Simulation summary

Pb2HfTiO6 (P4mm, No. 99), (001) plane strained biaxially by -0.8% by PBEsol -> hole mass (harmonic mean over directions) 0.529 m_e
Ga2SeS (P6_3mc, No. 186), (0001) plane strained biaxially by -0.75% by PBE+D3(BJ) -> hole mass (harmonic mean over directions) 0.338 m_e, energy relative to the unstrained cell 1.185 meV/atom, mean in-plane stress, positive in tension -0.924 GPa